Computed values

TbYAl4 (No. 191), +2.4% biaxial strain in the (11-20) plane, other dimensions held
functional: DFT-PBEsol
magnetic moment per atom: 1.00 μB per atom

HgCo5O6 (No. 156), at 8 GPa
functional: vdW-DF-C09
magnetic moment per atom: 0.95 μB per atom

VSe2, free-standing 2D crystal
functional: DFT-r2SCAN
remark: doubtful
magnetic moment per atom: 0.36 μB per atom

Fe3Pt2Co3 (P-4m2)
functional: DFT (LDA)
magnetic moment per atom: 1.66 μB per atom

MnFe2Pt9 (No. 123)
functional: AM05
magnetic moment per atom: 1.08 μB per atom

FePtPdNi (Pmmm), +0.75% biaxial strain in the (010) plane
functional: DFT-PBEsol
magnetic moment per atom: 1.16 μB per atom

MnS2 (No. 58), +1.5% uniaxial strain along [100]
functional: DFT-HSE06
magnetic moment per atom: 0.00 μB per atom

Bi2RuFeO6 (No. 123)
functional: DFT-r2SCAN
magnetic moment per atom: 0.62 μB per atom

CdMnSe2 (No. 6), +1% biaxial strain in the (100) plane
functional: DFT (LDA)
magnetic moment per atom: 0.00 μB per atom

TiOF (No. 166), +1% biaxial strain in the (0001) plane
functional: AM05
magnetic moment per atom: 0.33 μB per atom

Ag2PdCoF7 (Imma)
functional: DFT-r2SCAN
magnetic moment per atom: 0.25 μB per atom

V2MoSe6 (No. 136)
functional: LDA+U
magnetic moment per atom: 0.30 μB per atom

Pd3Co2NiSi3 (No. 6)
functional: DFT (LDA)
remark: doubtful: the run may have ended in a false, metastable or unconverged electronic or spin state
magnetic moment per atom: 0.01 μB per atom

FeAlO3 (No. 155)
functional: DFT-r2SCAN
magnetic moment per atom: 0.00 μB per atom
experiment: FeAlO3 (orthorhombic, Pna21): saturation moment per atom 0.08 μB (powder, approximate, spontaneous magnetization per Fe)

Cr5P4I4 (No. 156), +3% biaxial strain in the (0001) plane
functional: revPBE
magnetic moment per atom: 0.99 μB per atom

NbMoV2O8 (No. 47)
functional: DFT-r2SCAN
magnetic moment per atom: 0.35 μB per atom

Fe2RhO4 (No. 227)
functional: PBE+U
magnetic moment per atom: 1.00 μB per atom

Zr2VWSe8, sheet, +1.2% biaxial strain in its plane
functional: DFT-PBE
remark: not the ground state; doubtful
magnetic moment per atom: 0.16 μB per atom

FeCo2NiB2 (No. 42), -3% biaxial strain in the (100) plane, other dimensions held
functional: DFT-PBEsol
magnetic moment per atom: 0.57 μB per atom

TiPdAl2 (No. 225), at 4.5 GPa
functional: DFT-PBEsol
remark: doubtful
magnetic moment per atom: 0.29 μB per atom

MnFePtCo (Pmmm), +1% biaxial strain in the (100) plane
functional: DFT-PBEsol
magnetic moment per atom: 0.00 μB per atom

Fe2CoCu (No. 47)
functional: DFT-PBEsol
magnetic moment per atom: 1.57 μB per atom

Ni7Au (Fm-3m), on the lattice of CuNi7
functional: AM05
magnetic moment per atom: 0.49 μB per atom

MnMoN2 (No. 187)
functional: HSEsol
magnetic moment per atom: 0.00 μB per atom